When a (100)-oriented surface of Mn<sub>3</sub>Co<sub>4</sub>Al (#229) is calculated with r²SCAN, the surface energy is 2.26 J/m².
We ran r²SCAN on a (001)-oriented surface of Ta<sub>4</sub>BeB<sub>3</sub> (#38) and found that its surface energy is 3.88 J/m².
When the (0001) surface of TlNdS2 (R-3m) is calculated with r²SCAN+rVV10, the surface energy is 0.32 J/m².
We ran r²SCAN on a (10-11)-oriented surface of Mo<sub>2</sub>Ga<sub>2</sub>C (#194) and found that its surface energy is 1.75 J/m².
When a (311)-oriented surface of Ba<sub>2</sub>BiInO<sub>6</sub> (#225) is calculated with r²SCAN, the surface energy is 1.09 J/m².
We ran r²SCAN on a (10-11)-oriented surface of InHf<sub>3</sub>N<sub>2</sub> (#194) and found that its surface energy is 1.75 J/m².
We ran r²SCAN on the (01-12) surface of AlVO3 (R-3) and found that its surface energy is 1.50 J/m².
We ran r²SCAN on a (001)-oriented surface of NbMo<sub>2</sub>Tc (#47) and found that its surface energy is 2.98 J/m².
When a (101)-oriented surface of La<sub>5</sub>Te<sub>7</sub> (#12) is calculated with r²SCAN+rVV10, the surface energy is 0.54 J/m².
When the (10-11) surface of HfZr3N4 (P-3m1) is calculated with r²SCAN, the surface energy is 2.21 J/m².
We ran r²SCAN on a (011)-oriented surface of Li<sub>5</sub>ReN<sub>4</sub> (#59) and found that its surface energy is 0.76 J/m².
We ran r²SCAN on a (110)-oriented surface of AgMg<sub>2</sub>GaS<sub>4</sub> (#31) and found that its surface energy is 0.48 J/m².